C10H8Cl2CuI2N2 in P-1, +1% uniaxial strain along [100]
functional: HSE06+D3(BJ)
largest spin moment on one atom: 0.671 μB

TiMnFePt in Pmmm, -2.4% uniaxial strain along [001]
functional: r2SCAN+SOC
remark: doubtful
net moment: 1.2 μB/atom

Ag₂PdO₂ in Immm
functional: revTPSS
density of states within about 0.2 eV of the Fermi level: 0.158 states/eV per atom

V₁₁Cu in Immm
functional: r2SCAN
volume: 13 Å³/atom

CI₃F₃Si in C2/m
functional: HSE06+D3
mean electron mass: 1.10 m_e

Cs4ZnCdSb2H2 in Pm
functional: SCAN+rVV10
calculated band gap: 1.4 eV

NbWTe₄ in Cm
functional: LDA
remark: doubtful: it includes the strain energy of another functional's geometry
energy of formation: -0.3 eV/atom

Ca3In2O6 in I4/mmm
functional: LDA
calculated smallest direct gap: 1.925 eV